According to r²SCAN, hexagonal Au3Mg2Ca3 [P6_3/mcm, no. 193] has an ε2^inter(0.5 eV) of 70, an ε2^inter(0.75 eV) of 35, an ε2^inter(1 eV) of 35, an ε2^inter(1.25 eV) of 32, an ε2^inter(1.5 eV) of 21 and an ε2^inter(2 eV) of 13.
According to r²SCAN, NiAuZn [Cm] has an ε2^inter(3 eV) of 14 and an ε2^inter(5 eV) of 6.5.
According to r²SCAN, Ba2Pd6Sb [C2/m] has an ε2^inter(0.5 eV) of 52, an ε2^inter(0.75 eV) of 26, an ε2^inter(1 eV) of 21, an ε2^inter(1.25 eV) of 19, an ε2^inter(1.5 eV) of 16 and an ε2^inter(2 eV) of 13.
At the r²SCAN level, tetragonal IrCrTi2 [P4/mmm, no. 123] shows an ε2^inter(0.5 eV) of 44, an ε2^inter(0.75 eV) of 34, an ε2^inter(1 eV) of 31, an ε2^inter(1.25 eV) of 26, an ε2^inter(1.5 eV) of 24 and an ε2^inter(2 eV) of 26.
According to r²SCAN, Nb2Ru3Ir3 [Pmmm] has an ε2^inter(0.5 eV) of 62, an ε2^inter(0.75 eV) of 46, an ε2^inter(1 eV) of 39, an ε2^inter(1.25 eV) of 35, an ε2^inter(1.5 eV) of 26 and an ε2^inter(2 eV) of 35.
At the r²SCAN level, monoclinic La2GeSi2 [C2/m, no. 12] shows an ε2^inter(3 eV) of 13 and an ε2^inter(5 eV) of 8.8.
According to r²SCAN, Mn2Co2NiRhAl2 [P-4m2] has an ε2^inter(0.5 eV) of 35, an ε2^inter(0.75 eV) of 25, an ε2^inter(1 eV) of 20, an ε2^inter(1.25 eV) of 16, an ε2^inter(1.5 eV) of 15 and an ε2^inter(2 eV) of 22.
At the r²SCAN level, tetragonal Mn4Ti3Hf [P4/mmm, no. 123] shows an ε2^inter(0.5 eV) of 48, an ε2^inter(0.75 eV) of 30, an ε2^inter(1 eV) of 18, an ε2^inter(1.25 eV) of 10, an ε2^inter(1.5 eV) of 8.3 and an ε2^inter(2 eV) of 9.9.
According to r²SCAN, tetragonal Rh3Sc [I4/mmm, no. 139] has an ε2^inter(3 eV) of 17 and an ε2^inter(5 eV) of 7.8.
According to r²SCAN, ScNi5 [P6/mmm] has an ε2^inter(3 eV) of 14 and an ε2^inter(5 eV) of 7.7.
At the r²SCAN level, Nb7Ir6 [R-3m] shows an ε2^inter(0.5 eV) of 126, an ε2^inter(0.75 eV) of 73, an ε2^inter(1 eV) of 51, an ε2^inter(1.25 eV) of 41, an ε2^inter(1.5 eV) of 37 and an ε2^inter(2 eV) of 35.
At the r²SCAN level, rhombohedral MoW4Ta2 [R-3m, no. 166] shows an ε2^inter(3 eV) of 20 and an ε2^inter(5 eV) of 20.